Computed values

Calculations on ordered Mg0.5Cd0.5O (R-3m) (+2.4% biaxial strain in the (0001) plane, other dimensions held) with DFT (r2SCAN) yield a mean distance to the nearest neighbour of 2.230 Å, a shortest distance from Cd to its first shell of neighbours of 2.373 Å and a longest distance from Cd to its first shell of neighbours of 2.373 Å.